Simulation summary

r2SCAN+U run on cubic Pb₂NiWO₆ [No. 225] finished: asymmetry parameter of the electric field gradient at W = 0.00, main component Vzz of the EFG tensor at O = 1.86 ×10²¹ V/m², asymmetry parameter of the electric field gradient at O = 0.00, abs(CQ) for O = 1.15 MHz, highest O NQR frequency = 0.346 MHz